Computed values

| compound | symmetry | case | theory | nearest-neighbor distance of Zn at the dislocation core [Å] | q_Löwdin(Zn) at the dislocation core [e] | lowest-energy site to core center distance [Å] | excess Voronoi volume of its most stable site in the clean dislocation core [%] |
|---|---|---|---|---|---|---|---|
| platinum | Fm-3m | substitutional Zn (Pt site) at the 1/2⟨110⟩ dislocation of edge character, b = 1/2⟨110⟩, line direction ⟨112⟩, slip plane (111), defect spacing of 9.6 Å along the line | GGA-PBEsol | 2.57 | 1.00 | 1.4 | 8.3 |